Simulation summary

According to GGA-PBEsol, Sr2MnO3Cl (space group P4/nmm) (spins ferromagnetic) has an enthalpy of formation of -2.49 eV/atom. According to GGA-PBEsol, RhCo3 (space group R-3m) has an enthalpy of formation of 0.09 eV/atom. At the SevenNet-l3i5 (machine-learned potential) level, ordered CsCl0.5Br0.5 (space group Fm-3m) shows an enthalpy of formation of -1.88 eV/atom. According to PET-OMat-S (machine-learned potential), GeSiC2 (space group P3m1) has an enthalpy of formation of 0.07 eV/atom. At the r2SCAN+rVV10 level, CSi3 (space group C2) (remark: doubtful: it includes the strain energy of another functional's geometry) shows an enthalpy of formation of 0.43 eV/atom. According to AM05, CrTeMoO9 (space group Amm2) (remark: doubtful: it includes the strain energy of another functional's geometry) has an enthalpy of formation of -1.19 eV/atom. At the PBE+D3 level, Bi5SbSe4Te5 (space group Cm) (remark: doubtful: it includes the strain energy of another functional's geometry) shows an enthalpy of formation of -0.29 eV/atom. At the r²SCAN level, ordered Si0.5Sn0.5 (space group Fm-3m) shows an enthalpy of formation of 0.43 eV/atom. According to r²SCAN, Hf2ZrTiO8 (space group I-42m) has an enthalpy of formation of -3.72 eV/atom. At the GGA-PBEsol level, TaNb3C4 (space group Pmmm) shows an enthalpy of formation of -0.65 eV/atom. At the SevenNet-l3i5+D3(BJ) (machine-learned potential) level, ZrGe2SiO8 (space group Immm) shows an enthalpy of formation of -2.25 eV/atom. At the SevenNet-l3i5 (machine-learned potential) level, Pb2ZrTiO6 (space group P4/mmm) (started as Pmmm) shows an enthalpy of formation of -2.32 eV/atom. At the DFT-LDA level, YAl5N6 (space group R32) shows an enthalpy of formation of -1.77 eV/atom. According to DFT-LDA, Sr2HfNbO6 (space group P4/mmm) (remark: doubtful: it includes the strain energy of another functional's geometry) has an enthalpy of formation of -3.42 eV/atom. At the r2SCAN+rVV10 level, TaMo3S8 (space group Imm2) (remark: doubtful: it includes the strain energy of another functional's geometry) shows an enthalpy of formation of -1.10 eV/atom. According to GGA-PBE, Fe6Au13Al7 (space group R-3) has an enthalpy of formation of -0.12 eV/atom.